CrAgF₆ (P-1) | r²SCAN+U+rVV10 shifted to the HSE06 gap | long-wavelength refractive index: 1.96 | high-frequency dielectric constant: 3.85 | refractive index n (λ = 589 nm): 2.19 | optical birefringence (λ → ∞): 0.204 | optical birefringence at 589 nm: 0.274 | direct absorption edge (α = 1 μm⁻¹): 2.56 eV
C₃H₇N₃O₃S (P2₁/c) | r²SCAN+rVV10 shifted to the HSE06 gap | long-wavelength refractive index: 1.61 | high-frequency dielectric constant: 2.58 | refractive index n (λ = 589 nm): 1.62 | optical birefringence (λ → ∞): 0.102 | optical birefringence at 589 nm: 0.106 | Abbe number (νd): 60
FeFr₃F₆ (Fm-3m) | r²SCAN+U shifted to the HSE06 gap | long-wavelength refractive index: 1.57 | high-frequency dielectric constant: 2.46 | refractive index n (λ = 589 nm): 1.58 | Abbe number (νd): 63 | direct absorption edge (α = 1 μm⁻¹): 6.29 eV | calculated absorption threshold measured from the band-gap energy: 1.00 eV
BiTaO4 (C2/c) | r²SCAN shifted to the HSE06 gap | long-wavelength refractive index: 2.18 | high-frequency dielectric constant: 4.75 | refractive index n (λ = 589 nm): 2.26 | optical birefringence (λ → ∞): 0.308 | optical birefringence at 589 nm: 0.343 | Abbe number (νd): 21